First-principles data

[DFT (r2SCAN)] amorphous Ga0.38Sn0.33In0.29O1.665 (remark: a learned potential made the glass): static dielectric constant = 14.1
[r²SCAN with HSE06's shift] amorphous Al0.72Nb0.28O1.78 (remark: a learned potential made the glass): computed optical band gap Eg from the Tauc plot = 4.46 eV, optical constant n at 633 nm = 1.885
[a learned potential] amorphous As42Ge11Se47: mass per unit volume = 4.248 g/cm^3, total atom concentration = 33.41 atoms/nm³, average coordination number = 2.654
[r²SCAN+rVV10] amorphous Hf0.63Ba0.37OxNy (N/(N+O) = 0.41) (remark: a learned potential made the glass): density (d) = 7.690 g/cm^3, elastic modulus = 81.9 GPa, average number of nearest neighbors per cation = 5.71, avg. bond length = 2.399 Å, energy of formation = -2.66 eV/atom
[r²SCAN with HSE06's shift] amorphous Al75Sc25 oxide (remark: a learned potential made the glass): computed optical band gap Eg from the Tauc plot = 5.88 eV, optical constant n at 633 nm = 1.797
[r²SCAN with HSE06's shift] amorphous Si0.81B0.11Sr0.08O1.865 (remark: a learned potential made the glass): computed optical band gap Eg from the Tauc plot = 7.12 eV, optical constant n at 633 nm = 1.489
[r²SCAN with HSE06's shift] amorphous Ge35Se15Te50 (remark: a learned potential made the glass; this method failed a lab check: Tauc gap, between like materials): computed optical band gap Eg from the Tauc plot = 0.580 eV
[DFT (r2SCAN)] amorphous Hf0.51Al0.49OxNy (N/(N+O) = 0.12) (remark: a learned potential made the glass): static dielectric constant = 16.9
[r²SCAN with HSE06's shift] amorphous Al46Hf21Ti18Mg15 oxide (remark: a learned potential made the glass): computed optical band gap Eg from the Tauc plot = 4.52 eV, optical constant n at 633 nm = 1.941
[DFT (r2SCAN)] Fe63Nb14Ni23 glass (remark: a learned potential made the glass): density (d) = 8.147 g/cm^3, average coordination number = 12.7, avg. bond length = 2.627 Å, energy of formation = 0.0763 eV/atom
[r²SCAN with HSE06's shift] amorphous Al0.56B0.37Si0.07OxNy (N/(N+O) = 0.48) (remark: a learned potential made the glass): computed optical band gap Eg from the Tauc plot = 4.87 eV, optical constant n at 633 nm = 1.808
[DFT (r2SCAN)] amorphous Hf0.51Ta0.49O2.245 (remark: a learned potential made the glass): static dielectric constant = 19.1
[r²SCAN with HSE06's shift] amorphous Si81Al12Y7 oxynitride with 66% N (remark: a learned potential made the glass): computed optical band gap Eg from the Tauc plot = 4.67 eV, optical constant n at 633 nm = 1.909
[r²SCAN with HSE06's shift] amorphous Si0.6Al0.4OxNy (N/(N+O) = 0.28) (remark: a learned potential made the glass): computed optical band gap Eg from the Tauc plot = 5.35 eV, optical constant n at 633 nm = 1.693
[r²SCAN with HSE06's shift] amorphous In6Sb20Te74 (remark: a learned potential made the glass; this method failed a lab check: Tauc gap, between like materials): computed optical band gap Eg from the Tauc plot = 0.618 eV
[DFT (r2SCAN)] B14Fe69Hf17 glass (remark: a learned potential made the glass): density (d) = 9.355 g/cm^3, average coordination number = 12.1, avg. bond length = 2.597 Å, energy of formation = -0.0104 eV/atom